Calculated properties

We ran BEEF-vdW on a neutral Sb vacancy (site 1 of 3) in InAl5P3Sb3 in P3m1 (48-atom cell, from the pure elements) (remark: doubtful) and found that its E_form is 0.79 eV.

When As_Si (site 2 of 5) in Ge6Si5C in Pm (1-in-10 replacement) is calculated with r²SCAN, the lattice constant a is 6.621 Å, the cell parameter along the b axis is 3.849 Å, the unit-cell parameter c is 9.321 Å, the avg. dopant–NN distance (4 neighbors) is 2.450 Å and the volume change per atom is 0.721 %.

When Cs2Rb2AgAuP2 in C2 is calculated with WC+SOC, the average electron effective mass is 0.47 m0.

When Sn_Al (site 3 of 4) in Al2GaN2P in P1 (1-in-8 replacement) is calculated with r²SCAN, the lattice constant a is 3.420 Å, the cell parameter along the b axis is 5.529 Å, the unit-cell parameter c is 9.159 Å, the avg. dopant–NN distance (3 neighbors) is 2.248 Å and the volume change per atom is 3.994 %.